{"compound": "underdense amorphous InGaZnO4 of density 5.53 g/cm³", "system": "In atom (bonded to 5 O; 3.37 Å from the defect) at an O vacancy holding one H (charge +1; as H on metal; the missing O was bonded to 1 In and 2 Ga; nearest metals Ga at 1.8 Å, Ga at 1.8 Å, In at 2.2 Å, Zn at 3.4 Å and In at 3.4 Å)", "method": "DFT-r2SCAN", "remark": "not checked against measurements; a learned potential made the glass; without the cell's charged background, about 0.2 eV higher per unit of positive charge; with the core hole its sign may differ", "initial-state In 1s binding energy relative to the average for indium in the defect-free film [eV]": 0.52, "initial-state In 1s core-level shift (CLS) from the same atom's binding energy in the pristine structure [eV]": 0.12}